Simulation summary

Calculations on Pb3ZrTiSnO9 (Cm) ((010) in-plane biaxial strain of -1%) with HSE06 hybrid DFT yield a calculated energy gap of 3.67 eV.
With rVV10, we obtain for C4H4GaI3N2 (P-1) (remark: doubtful) an electron effective mass of 5.11 m₀.
Calculations on Cr3Co4Sn2 (P-3m1) with DFT (PBEsol) (remark: not the ground state) yield a magnetic moment of 0.96 μ_B/atom.
Calculations on Ti2MnFeCu2Al2 (P-4m2) (lattice parameters set to Ti2MnFePt2Al2 values) with DFT (PBEsol) yield an average nearest-neighbor distance of 2.593 Å and an average nearest-neighbor distance at the 8-coordinate Cu site of 2.594 Å.
Calculations on TiTaNbCo (F-43m) (on the lattice of TiTaMoCo) with DFT-LDA yield an average DOS within approximately ±0.2 eV of the Fermi level of 0.822 states/eV per atom, a mean magnitude of the group velocity on the Fermi surface of 2.801 10⁵ m/s and a maximum spin magnetic moment on a single atom of 0.000 μB.
With HSE06 hybrid DFT, we obtain for AgSbSe (Pnma) ([001] axis strained uniaxially by +0.8%) a V/N of 29.8 Å3/atom.
Calculations on NaMnAsO4 (I-4) with SevenNet-0 (machine-learned potential) yield a lowest optical phonon frequency at Γ (imaginary shown as negative) of 118.4 cm⁻¹.
Calculations on SnPb5Se3TeS2 (Cm) with DFT (PBEsol) yield a calculated Eg^dir of 0.201 eV.
Calculations on ZrTiMn2Co2 (P-4m2) with PBEsol+DMFT yield a largest paramagnetic-state d-shell local moment at long times of 0.785 μB, a largest unscreened (instantaneous) d-shell local moment of 2.165 μB and a QP mass enhancement of 1.652.
Calculations on PtPdSi2 (Fm-3m) with DFT (PBEsol) yield an average DOS within approximately ±0.2 eV of the Fermi level of 0.308 states/eV per atom and a mean magnitude of the group velocity on the Fermi surface of 9.361 10⁵ m/s.
With SCAN, we obtain for silver dicyanamide (Pnma) a calculated energy gap of 3.88 eV.
With HSE06 hybrid DFT, we obtain for Ba2CaB2Se6 (C2/m) an electron effective mass of 0.83 m₀.